Calculated properties

Crystal	Symmetry	System	Method	Remark	Result
tetragonal As2 In1 O8 Sc1	I-4m2	(110) surface, terminated by 2 O, with InAs beneath, from the bulk band edges	r2SCAN	-	conduction band minimum below the vacuum level 4.79 eV
triclinic Ag2 O7 W2	P-1	(011) surface, Ag-terminated, with O beneath, from the bulk band edges	r2SCAN	-	conduction band minimum below the vacuum level 3.69 eV
tetragonal scheelite BiVO4	-	(001) surface, terminated by 2 O, with BiV beneath, from the bulk band edges	r2SCAN	-	ionization potential (IP) 7.40 eV
hexagonal Cl1 O12 P3 Pb5	P63/m	(10-12) surface, terminated by O (out of Pb2O), with O (out of Pb2O2), O, a half-occupied layer of Pb2P2O2, Pb2O (out of Pb2O2), 2 Pb (out of Pb2O) and O beneath	r2SCAN	-	specific surface energy 0.41 J m⁻²
rock-salt VN	-	dilute boron-on-nitrogen substitution (B_N)	r2SCAN	with a chemical potential of -1.58 eV for the replaced atom	dissolution energy from the elemental solute 0.41 eV
paratellurite (TeO2)	-	tin-on-tellurium substitution (Sn_Te)	DD-RSH-CAM	further charges may be stable	acceptor level (0/1-) above E_v 2.68 eV; acceptor level (0/1-) below E_c 2.25 eV; double acceptor level (1-/2-) above E_v 2.70 eV; double acceptor level (1-/2-) below E_c 2.23 eV
monoclinic C3 N6 Y2	C2/m	lithium at an interstitial site (Li_i), in equilibrium with the phases into which the crystal would decompose	r²SCAN with HSE06 band edges	-	formation energy at the VBM for charge state +1 -1.78 eV; formation energy at the VBM for charge state 0 1.57 eV
rutile SnO2	-	nitrogen–zinc defect pair (N_O–Zn_Sn)	HSE06	N_O–Zn_Sn(+5) may not be converged	total magnetic moment in charge state +5 0 Bohr magnetons